We ran DFT-r2SCAN on a neutral manganese antisite on the vanadium site (Mn_V) in TaV2Mn3 in P4/mmm (24-atom cell, from the pure elements) (remark: doubtful: the cells may be in different spin or electronic states, so their differences needn't come from the stated change) and found that its formation energy E_f is 0.85 eV.
We ran HSE12 on the (010) surface of Pt2GeBi in Pbcm (10.9 Å film) and found that its calculated band gap is 0.00 eV.
When Fe5Pt4Pd in P4/mmm is calculated with DFT (LDA) (remark: doubtful: it includes the strain energy of another functional's geometry), the ΔHf is -0.10 eV/atom.
When lead replacing silver (PbAg) (site 1 of 3) in Ag6TaNbTe8 in P-4m2 (1 in 12) is calculated with rMGGAC, the net μ_spin per cell is 0.996 μB and the maximum site-projected spin moment is 0.491 μB.
When ZrAgZnSn in Pmmm is calculated with DFT (LDA), the mean density of states in a window of roughly ±0.4 eV centred on EF is 0.369 states/eV per atom.
We ran DFT-r2SCAN on the (11-20) surface plane of YCuSe2 in P3m1 (6.1 Å film) and found that its conduction band minimum below the vacuum level is 3.42 eV.
We ran DFT-PBEsol on the (100) surface plane of BaAu2 in I41/amd (8.9 Å film) and found that its surface energy is 0.74 J/m2.
We ran LC-ωPBE on Ga2Se5 in I4/m and found that its calculated band gap is 6.61 eV.